PtSiY (No. 62), r2SCAN-relaxed structure, b < a < c; LAK + Boltzmann transport with a constant relaxation time (remark: the same calculation in r2SCAN missed its lab check on Hall coefficients for a constant mean free path; a component's sign depends on the scattering that is assumed; so anisotropic that a polycrystal's value can lie far from the mean); ordinary weak-field Hall coefficient at 295 K (negative if electron-like) (field along a): 6.84 ×10⁻¹⁰ m³/C; ordinary weak-field Hall coefficient at 295 K (negative if electron-like) (field along b): 0.650 ×10⁻¹⁰ m³/C; ordinary weak-field Hall coefficient at 295 K (negative if electron-like) (field along c): 4.19 ×10⁻¹⁰ m³/C; ordinary weak-field Hall coefficient at 295 K (negative if electron-like) (averaged over directions): 3.89 ×10⁻¹⁰ m³/C
Heusler AlNi2V, r2SCAN-relaxed structure; HSE06 + Boltzmann transport with a constant mean free path (remark: the same calculation in r2SCAN missed its lab check; the lattice has imaginary phonons at 295 K in one or more functionals); ordinary weak-field Hall coefficient at 295 K (negative if electron-like): 2.79 ×10⁻¹⁰ m³/C
YAgPb (P-62m), r2SCAN structure; r²SCAN + Boltzmann transport with a constant relaxation time (remark: this method missed its lab check on Hall coefficients for a constant mean free path; so anisotropic that a polycrystal's value can lie far from the mean); ordinary weak-field Hall coefficient at 295 K (negative if electron-like) (field along a): -52.7 ×10⁻¹⁰ m³/C; ordinary weak-field Hall coefficient at 295 K (negative if electron-like) (field along c): 198 ×10⁻¹⁰ m³/C; ordinary weak-field Hall coefficient at 295 K (negative if electron-like) (averaged over directions): 30.8 ×10⁻¹⁰ m³/C
Zr2Zn (I4/mmm), r2SCAN structure; r²SCAN+SOC + Boltzmann transport with a constant mean free path (remark: the same calculation in r2SCAN missed its lab check; the lattice has imaginary phonons at 295 K in one or more functionals); ordinary weak-field Hall coefficient at 295 K (negative if electron-like) (field along a): -1.76 ×10⁻¹⁰ m³/C; ordinary weak-field Hall coefficient at 295 K (negative if electron-like) (field along c): -1.25 ×10⁻¹⁰ m³/C; ordinary weak-field Hall coefficient at 295 K (negative if electron-like) (averaged over directions): -1.59 ×10⁻¹⁰ m³/C
Zr9Ni11 (I4/m), r2SCAN structure; HSE06 + Boltzmann transport with a constant relaxation time (remark: the same calculation in r2SCAN missed its lab check on Hall coefficients for a constant mean free path); ordinary weak-field Hall coefficient at 295 K (negative if electron-like) (field along a): 4.52 ×10⁻¹⁰ m³/C; ordinary weak-field Hall coefficient at 295 K (negative if electron-like) (field along c): 8.16 ×10⁻¹⁰ m³/C; ordinary weak-field Hall coefficient at 295 K (negative if electron-like) (averaged over directions): 5.73 ×10⁻¹⁰ m³/C
C9La7Os4 (No. 12), r²SCAN geometry, b < c < a setting; PBEsol + Boltzmann transport with a constant mean free path (remark: the same calculation in r2SCAN missed its lab check); ordinary weak-field Hall coefficient at 295 K (negative if electron-like) (averaged over directions): 11.8 ×10⁻¹⁰ m³/C
B3Re7 (No. 186), r2SCAN-relaxed structure; HSE06 + Boltzmann transport with a constant relaxation time (remark: the same calculation in r2SCAN missed its lab check on Hall coefficients for a constant mean free path; a component's sign depends on the scattering that is assumed); ordinary weak-field Hall coefficient at 295 K (negative if electron-like) (field along a): -0.917 ×10⁻¹⁰ m³/C; ordinary weak-field Hall coefficient at 295 K (negative if electron-like) (field along c): -4.65 ×10⁻¹⁰ m³/C; ordinary weak-field Hall coefficient at 295 K (negative if electron-like) (averaged over directions): -2.16 ×10⁻¹⁰ m³/C
Ca4Rh3H12 (Im-3m), r2SCAN structure; r²SCAN + Boltzmann transport with a constant relaxation time (remark: this method missed its lab check on Hall coefficients for a constant mean free path; the mean Hall coefficient's sign depends on the scattering that is assumed); ordinary weak-field Hall coefficient at 295 K (negative if electron-like): 0.404 ×10⁻¹⁰ m³/C